r²SCAN-D4//ωB97X-D3(BJ) run on gas-phase dissociative ionization e⁻ + CuCl(PMe3) → CuCl + PMe3⁺ + 2 e⁻ (remark: not checked against measurements) finished: thermochemical reaction threshold ΔE(0 K) = 10.13 eV
ωB97M-V/C-PCM//B3LYP-D4 run on aqueous cleavage of the Si-O bond of Si(CH3)3-OSi(OH)3 (a cluster model of a silylated oxide or low-k film) by water (helped by acetic acid), 3 further explicit waters, etchant at 1 mol/L, direct path with no adduct (remark: this method missed its lab check) finished: complexation free energy at 25 °C (reactant complex minus separated reactants) = 19.8 kJ/mol, Gibbs energy of the transition state relative to the separated reactants (Si-O forms, Si-O breaks and H transfer, 25 °C) = 97.8 kJ/mol, relative free energy of the product complex (PC) at 25 °C, with the sum of the isolated reactants set to zero = 29.7 kJ/mol
PBEsol on HSE06 geometries run on 4H-silicon carbide, Co_Si center, 4H polytype, charge 0, spin 1/2, on the hexagonal site of Si, about Cs symmetry, nucleus: Si with 4 C at 1.88 to 1.89 Å, 3.12 Å from the atom with the most spin, mean of 3 alike (remark: may be spin-contaminated) finished: ∫(ρ↑ − ρ↓) dV over the atom's Voronoi cell = 0.017 electrons
HSE06 on r²SCAN+rVV10 geometries run on Pca21-phase HfO₂ doped with 12.5% Gd and 6.25% Ti (cation-site basis) and containing 3.12% compensating O vacancies (O-site basis), stress-free, one quasi-random Hf26Gd4Ti2O62 cell, uniform polarization reversal with the polar and spacer layers swapping roles (remark: not checked against measurements; the polar phase is strongly distorted) finished: polarization reversal barrier = 56.1 meV per formula unit